DFT results

GaInScN3 (C2/m, no. 12) by DFT-PBEsol => effective mass of electrons 0.21 mₑ